Calculated properties

| crystal | system | theory | remark | E$_B$(Zn 2p) − ⟨E$_B$(Zn 2p, defect-free film)⟩ [eV] |
|---|---|---|---|---|
| InGaZnO$_4$ (amorphous, low density, 5.53 g/cm³) | Zn atom (with a share of the trapped electrons; neighbours O at 2.01, 2.01 and 2.06 Å; nearest metal Ga at 2.51 Å; 1.76 Å from the defect) at an O vacancy (charge 0; the missing O was bonded to 1 In, 2 Ga and 1 Zn; nearest metals Ga at 1.7 Å, Zn at 1.8 Å, In at 2.4 Å, Ga at 2.5 Å and Ga at 3.4 Å) | LAK ΔSCF on r²SCAN geometries | not checked against measurements; a learned potential made the glass | -0.18 |